DFT results

Within transition-state theory with Eckart tunneling on r2SCAN-D4//ωB97X-D3(BJ), the gas-phase oxidative addition Rh(Me-amd)(CO) + CH3CH2I → Rh(Me-amd)(C2H5)I(CO) (Me-amd: N,N'-dimethylacetamidinate) (remark: the same calculation in ωB97M-V missed its lab check on rates; overstated, as the saddle lies below the reactants; may be far slower at low pressure; backside and radical paths weren't searched) is found to have a log10 rate constant (cm3 molecule-1 s-1, 100 °C, high-P limit) of -9.6, a log10 rate constant (cm3 molecule-1 s-1, 200 °C, high-P limit) of -9.7, a log10 rate constant (cm3 molecule-1 s-1, 300 °C, high-P limit) of -10.4 and a log10 rate constant (cm3 molecule-1 s-1, 400 °C, high-P limit) of -11.1.